DFT (r2SCAN) predicts that a neutral P-on-Bi antisite in Ga2PBi in I-42d (32-atom cell) has an average outward displacement of the defect's nearest neighbors of -0.233 angstrom and a largest host-atom relaxation distance of 0.235 angstrom. r2SCAN+SOC gives In substituting for Zr (15-fold site) in Mn5Si3-type Zr5Si3 in P63/mcm (1 in 20) (remark: doubtful: it includes the strain energy of another functional's geometry) a substitution energy of 1.95 eV. r2SCAN+SOC predicts that a (110)-oriented surface of AsLa2Te in P4/mmm (d_slab = 9.4 Å) (remark: doubtful) has a WF of 2.88 eV. DFT (PBEsol) gives NS3Se3Y8 in R-3m a near-Fermi-level density of states (DOS, window half-width ≈ 0.4 eV) of 0.392 states/eV per atom.